First-principles data

* polar orthorhombic ZrO2(111) thin film (space group Pca2_1) with platinum (111) top and bottom electrodes shorted together, 6 cation planes thick, fcc Pt strained to fit the film, abrupt single-domain model, polarization counted from cubic fluorite: TASK on r2SCAN+rVV10 geometries (remark: not checked against measurements) out-of-plane internal field E_int in the film (positive if parallel to the polarization) -0.7 MV/cm
* amorphous oxide with a metal composition of In:Ga:Zn = 1:3:2, Zn atom (neighbours O at 1.90, 1.91 and 2.00 Å; H at 1.85 Å; nearest metal Zn at 2.74 Å; 1.66 Å from the defect) at an O vacancy holding two H (charge +1; as one H on metal and a hydroxyl; the missing O was bonded to 2 Ga and 2 Zn; nearest metals Zn at 1.7 Å, Ga at 1.9 Å, Ga at 2.3 Å, Zn at 2.5 Å and Ga at 3.4 Å): HSE06 on r2SCAN geometries (remark: not checked against measurements; a learned potential made the glass; it may ionize in a larger cell; the isotropic part lacks core polarization; this form is never the stable one in HSE06) contact hyperfine coupling to the Zn-67 nucleus 144 MHz, smallest-magnitude principal value of the ⁶⁷Zn hyperfine tensor 136 MHz, ⁶⁷Zn hyperfine tensor eigenvalue of second-largest magnitude 137 MHz, largest-magnitude principal component of the zinc-67 hyperfine interaction 158 MHz
* pristine am-InGaZnO4 surface, O atom (bonded to N) of intact adsorbed N2O, coverage 0.86 per nm²: HSE06 ΔSCF on r2SCAN+rVV10 geometries (remark: its lab check passed, but had no case like this; one small patch, and a learned potential made the glass; less sure, as electrons probably drifted into a level that the hole pulls down) O 1s binding energy (referenced to the vacuum level of the adsorbate-free surface, calibrated to one measured line) 541.73 eV, O 1s BE shift from the substrate signal 5.68 eV
* reaction Co(EtCp)* + O* → Co* + cyclo[C(CH2CH3)(O)CHCHCHCH]* on Co(0001): rev-vdW-DF2 (remark: this method puts whole depositions too far uphill) reaction energy for separately adsorbed reactants and products 1.25 eV
* amorphous SiO2 surface with an OH density of 4.1 nm⁻², etch step (*O)SiF3 + HF(g) + NH3(g) → *OH + NH3(g) + SiF4(g) (HF breaking the last Si-O back bond, with NH3 as the proton's relay; once the site has reacted with 1 HF), at a site where one Si atom starts bonded to F at 1.56, F at 1.57, F at 1.57, O at 1.59 Å, 1.45 nm² cell: r2SCAN+rVV10 (remark: one patch of a glass that a learned potential made; one site of one small amorphous model; the saddle covers only a later part of the step; the surface is metastable, as it has a lower form) lower-bound estimate of the imaginary harmonic frequency at the transition state 109 cm^-1
* the gas-phase dissociative electron attachment e⁻ + AlH3(py) → AlH3⁻ + pyridine, py: pyridine: r2SCAN-D4//ωB97X-D3(BJ) (remark: not checked against measurements) thermodynamic threshold (T = 0 K) 0.76 eV
* a-SiO2 (1 OH per 6 Si, Si36O75H6 supercell), one Xe atom, at one cell's lowest site, centred 3.43 Å from the nearest atom of the undisturbed glass, closest contact Xe to O 3.50 Å: rev-vdW-DF2 on r2SCAN+rVV10 geometries (remark: not checked against measurements; the glass is a bond-switching model) solution energy E_sol (gas-phase reference, negative = bound) -0.38 eV
* Ga-Zn-O in the amorphous phase (Ga:Zn at. ratio 1:2), Ga atom (neighbours O at 1.86, 1.86, 1.87 and 1.89 Å; nearest metal Zn at 3.01 Å; 2.33 Å from the defect) at an O vacancy (charge +1; the missing O was bonded to 2 Ga and 1 Zn; nearest metals Zn at 1.8 Å, Ga at 1.9 Å, Ga at 2.3 Å, Zn at 2.8 Å and Ga at 3.4 Å): DFT (r2SCAN) (remark: not checked against measurements; a learned potential made the glass; it may ionize in a larger cell; this method's Ga and In couplings were 30 to 70% too small in two measured radicals; the isotropic part lacks core polarization; this form is never the stable one in HSE06) A_iso(⁶⁹Ga) 72.9 MHz, ⁶⁹Ga principal hyperfine coupling (smallest in magnitude) 71.1 MHz, principal value of A(⁶⁹Ga) with the second-largest magnitude 71.6 MHz, ⁶⁹Ga hyperfine principal value (largest in magnitude) 75.8 MHz
* the gas-phase dissociative electron attachment e⁻ + AlI3 → AlI2 + I⁻: ωB97M-V//ωB97X-D3(BJ) (remark: not checked against measurements) thermodynamic threshold (T = 0 K) 0.38 eV
* Ca-doped polar orthorhombic HfO2 (Pca2₁) with Ca on 3.12% of cation sites and charge-compensating vacancies on 1.56% of O sites, (111) film at -3% biaxial strain, one quasi-random Hf31CaO63 cell: r2SCAN+rVV10 cell volume normalised by the number of cation sites 32.16 Å3, average polar anion displacement relative to the fluorite structure 0.290 Å, σin-plane, mean (+ tensile, − compressive) -13.2 GPa
* diamond (carbon), potassium on a lattice site: hybrid DFT (HSE06) (remark: this charge state isn't settled) r_min(K–C), charge state q = +2 1.97 Å, K off-site displacement, q = +2 0.15 Å
* inward diffusion of C at the Si-terminated C54-TiSi2(111) surface, axes a < b < c, 1.5 C atoms/nm², from its most stable site on the surface to that up to 2.15 Å deep: r2SCAN+rVV10 on rescaled rev-vdW-DF2 geometries (remark: not checked against measurements; the clean surface is partly reconstructed; a host atom moved far off its site) overall activation barrier Ea (not ZPE-corrected) 1.56 eV
* wurtzite GaN with Mg on 8.33% of the cation sites and O on 8.33% of the anion sites, stress-free, one quasi-random Ga44Mg4N44O4 cell, single domain: DFT (r2SCAN) (remark: not checked against measurements) piezoelectric stress coefficient e33 0.82 C/m2, piezoelectric stress coefficient e31 -0.44 C/m2, piezoelectric stress coefficient e15 -0.30 C/m2, e31,f -0.65 C/m2
* the gas-phase dissociative ionization e⁻ + Zr(OEt)2 → Zr(OEt) + OEt⁺ (rearranged) + 2 e⁻: B2GP-PLYP-D3(BJ)//ωB97X-D3(BJ) (remark: not checked against measurements; a ground state's spin is unsure; spin-contaminated) thermodynamic threshold (T = 0 K) 11.25 eV
* Al2SiO5 in non-crystalline form, one He atom, at one cell's bottleneck, in a ring of 3 Al, 2 Si and 5 O atoms, centred 1.78 Å from the nearest atom of the undisturbed glass, closest contact He to O 2.06 Å: r2SCAN on r2SCAN+rVV10 geometries (remark: not checked against measurements; a learned potential made the glass) activation energy for permeation, from the gas phase to the top of the easiest path through the glass 1.12 eV
* Heusler ScNi2Ga: RPBE (remark: not checked against measurements) Drude plasma frequency squared, (ħω_p,D)² 27.0 eV²